First-principles data

Co₃Ta (I4/mmm) by DFT (PBEsol) → magnetization M 0.50 μB per atom
Mg2SnGeO6 (Pm), 2 + 2 superlattice by SevenNet-l3i5 (machine-learned potential) → volume 11.7 Å³ per atom